{"compound": "COOH on CO/Rh(211) at a precoverage of 5.6 CO/nm²", "system": "A = 1.07 nm²", "method": "rev-vdW-DF2", "shortest O-Rh distance (adsorbate O, surface Rh) [Å]": 2.13, "shortest C-Rh distance (adsorbate C, surface Rh) [Å]": 1.99, "largest O-C bond length inside the adsorbate [Å]": 1.32, "adsorbate O–H bond length [Å]": 0.98}